First-principles data

Al2Ga3P3Sb2 (R3m, rhombohedral)
functional: LDA
remark: doubtful: it includes the strain energy of another functional's geometry
formation energy: -0.29 eV per atom